Computed values

| Formula | Space group | Case | Method | Remark | Result |
|---|---|---|---|---|---|
| a-InGaZnO4 (low density, 5.53 g/cc) | - | Ga atom (with a share of the trapped electrons; neighbours O at 1.89, 1.89 and 1.91 Å; nearest metal In at 2.73 Å; 1.66 Å from the defect) at an O vacancy (charge 0; the missing O was bonded to 2 In and 1 Ga; nearest metals In at 1.5 Å, Ga at 1.7 Å, In at 2.5 Å, Zn at 3.2 Å and In at 3.5 Å) | LAK on r²SCAN geometries | such values missed their lab check; a learned potential made the glass | ⁷¹Ga quadrupole coupling C_Q (eQV_zz/h) 21.3 MHz; quadrupolar asymmetry 0.55 |
| α-cristobalite SiO2(101) with 4.9 F atoms per nm² | - | ligand transfer F* + HCl → Cl* + HF, which hands Cl to a top Si atom (originally bonded to 3 O and 1 F), 1.63 nm² cell | transition-state theory on r²SCAN+rVV10 | this method missed its lab check on barriers | base-10 logarithm of the forward rate per unoccupied site in s⁻¹, from the gas at 1 Torr, 150 °C -15.8; base-10 logarithm of the forward rate per unoccupied site in s⁻¹, from the gas at 1 Torr, 250 °C -12.3; base-10 logarithm of the forward rate per unoccupied site in s⁻¹, from the gas at 1 Torr, 350 °C -9.9; base-10 logarithm of the forward rate constant in s⁻¹ at 150 °C, with the adsorbed state as the initial state -9.5; base-10 logarithm of the forward rate constant in s⁻¹ at 250 °C, with the adsorbed state as the initial state -5.6; base-10 logarithm of the forward rate constant in s⁻¹ at 350 °C, with the adsorbed state as the initial state -3.0 |
| bare Mo(110) | - | C atom (in C5H4; bonded to H and 2 C, and to 2 Mo of the surface; one of 2 alike) of the adsorbed product of the step C5H5* → C5H4* + H* (earlier: Cp is adsorbed alone), coverage 0.89 per nm² | r²SCAN ΔSCF on r²SCAN+rVV10 geometries | not checked against measurements; the product may have lower forms | core-level C 1s binding-energy shift (relative to C bonded to H and 2 C in gaseous CpH, 1.35 and 1.46 Å from its heavy neighbours, after adding the adsorbate-free surface's work function) -1.04 eV; initial-state part of the C 1s shift (relative to C bonded to H and 2 C in gaseous CpH, 1.35 and 1.46 Å from its heavy neighbours, after adding the adsorbate-free surface's work function) 2.12 eV; final-state (screening) part of the C 1s shift (relative to C bonded to H and 2 C in gaseous CpH, 1.35 and 1.46 Å from its heavy neighbours, after adding the adsorbate-free surface's work function) -3.16 eV |
| HfO2 | Pca21, #29 | Si_Hf defect, charge -1, spin 1/2, about C1 symmetry, nucleus: Hf with 7 O at 2.10 to 2.25 Å, 3.28 Å from the atom with the most spin | hybrid DFT (HSE06) | the electron may be partly the host's own; the isotropic part lacks core polarization | A_iso(¹⁷⁷Hf) 10.8 MHz; ¹⁷⁷Hf anisotropic hyperfine parameter b (A∥ = a + 2b) 0.79 MHz |
| clean Si(100)-p(2×2) surface with asymmetric dimers | - | surface Si atom (bonded to 3 Si, and to S of the adsorbate; 0.5 Å below the adsorbate-free surface's top heavy atom) beside intact adsorbed BuSH, coverage 0.85 per nm² | HSE06 ΔSCF on r²SCAN+rVV10 geometries | its lab check passed, but had no case like this | Si 2p3/2 binding energy (referenced to the vacuum level of the adsorbate-free surface, calibrated to one measured line) 104.97 eV; ΔBE(Si 2p3/2) vs. the substrate peak 0.68 eV |
| clean Ru(0001) surface | - | I atom (bonded to H, and to Ru of the surface) of intact adsorbed HI, coverage 0.99 per nm² | RPBE ΔSCF on r²SCAN+rVV10 geometries | its lab check passed, but had no case like this; at best metastable, as a reacted form is lower | iodine 3d5/2 electron binding energy below the Fermi level after calibration against a single experimental peak 620.67 eV |
| amorphous Al2O3 with 7.2 OH/nm² | - | tricarbonyl(trimethylenemethane)ruthenium adsorbed on a full inhibitor layer of ethanol (bound by EtOH + OH* → C2H5O* + H2O; 5.4 per nm²), less one molecule per cell,, 1.11 nm² cell | transition-state theory on optB88-vdW//r²SCAN+rVV10 | not checked against measurements; one patch of a glass that a learned potential made; the slab has a lower form; with estimated vibrations | Arrhenius activation energy E_a,des for desorption of the intact molecule, T = 250 °C 0.95 eV; log10(k_des/s⁻¹) for molecular desorption at 150 °C 7.3; log10(k_des/s⁻¹) for molecular desorption at 250 °C 9.5; log10(k_des/s⁻¹) for molecular desorption at 350 °C 11.0 |
| bare RuAl(110) surface | - | surface Ru atom (bonded to H, 6 Al and 4 Ru, and to C of the adsorbate; 0.1 Å above the adsorbate-free surface's top heavy atom; one of 2 alike) beside intact adsorbed NiCp2, coverage 1.00 per nm² | r²SCAN ΔSCF on r²SCAN+rVV10 geometries | its lab check passed, but had no case like this; partly dissociated, with a bond stretched by over 18% | ΔBE(Ru 3d5/2) vs. the substrate peak 0.11 eV; initial-state contribution to the Ru 3d5/2 core-level shift relative to the substrate peak 0.15 eV; relaxation contribution to the Ru 3d5/2 chemical shift with respect to the substrate peak -0.04 eV |